Simulation summary

compound	space group	system	functional	remark	result
monoclinic LiPr2(CN2)2F3	C2/c	-	r²SCAN+rVV10	-	mean atomic volume 12.2 Å³ per atom
orthorhombic PbTi2O6	Pbcn	V_O⁰ center	DFT-r2SCAN	-	net magnetic moment of the vacancy supercell relative to the pristine supercell 0.00 Bohr magnetons
Ba8Ga8O19	C2/m	-	DFT-HSE06	-	calculated minimum direct band gap 2.74 eV; bandgap calculated with spin–orbit coupling (SOC) 2.51 eV; ρ_calc 6.25 g/cc; E_hull (compound itself excluded from the hull) 136 meV/atom
keutschite (AgCu2AsS4)	-	(111) face	DFT-r2SCAN	may be polar	surface energy σ 0.39 J/m^2